First-principles data

* Ni14Pt2Si16Cl (P1), spin-restricted: r2SCAN meta-GGA density 6.58 g/cm^3, cohesive energy 4.96 eV atom⁻¹, electronic density of states at the Fermi level N(E_F) 0.293 per eV per atom